DFT results

compound & space group & method & result \\
\hline
Rh2Se3 & P-31c & r2SCAN & ρλ along the worst axis 76.6 ×10⁻¹⁶ Ω m² \\
K$_4$IO$_6$ & No. 167 & r2SCAN & ρλ along the worst axis 274 ×10⁻¹⁶ Ω m²; spin polarization of the current -100 % \\
CaPt3Si2 & C2/m & r2SCAN & ρλ along the worst axis 49.1 ×10⁻¹⁶ Ω m² \\
YHfRh$_2$ & No. 123 & r2SCAN & ρλ along the worst axis 14.1 ×10⁻¹⁶ Ω m² \\
PtCu$_5$Zn$_6$ & No. 71 & r2SCAN & ρλ along the worst axis 11.4 ×10⁻¹⁶ Ω m² \\
SrTaTeO$_6$ & No. 163 & r2SCAN & ρλ along the worst axis 542 ×10⁻¹⁶ Ω m² \\
ordered W$_{0.75}$Mo$_{0.25}$ & No. 10 & r2SCAN & ρλ along the worst axis 8.62 ×10⁻¹⁶ Ω m² \\
Y$_3$FeSi$_3$ & No. 12 & r2SCAN & ρλ along the worst axis 73.5 ×10⁻¹⁶ Ω m² \\
Sr$_3$Mg$_2$Au$_3$In & No. 38 & r2SCAN & ρλ along the worst axis 30.3 ×10⁻¹⁶ Ω m² \\
Sc3Bi2Se & C2/m & r2SCAN+rVV10 & ρλ along the worst axis 26.7 ×10⁻¹⁶ Ω m² \\
Ca$_2$ScGaO & No. 123 & r2SCAN & ρλ along the worst axis 197 ×10⁻¹⁶ Ω m² \\
SrAu$_4$Ga$_4$ & No. 137 & r2SCAN & ρλ along the worst axis 22.9 ×10⁻¹⁶ Ω m² \\